{"formula": "V_O in amorphous In-Ga-O (In:Ga = 1:2 at. ratio)", "case": "simulation cell of 180 atoms, sample ID 1", "xc": "HSE06 (relaxed in HSE06) + transition-state theory with r2SCAN prefactors", "remark": "a learned potential made the glass; not checked against measurements; a lower path may be missing", "E_a of defect diffusion in charge state +2, 100–400 °C [eV]": 1.31, "log10 of the pre-exponential factor of the diffusion coefficient in cm²/s, q = +2, from 100 to 400 °C": -0.2}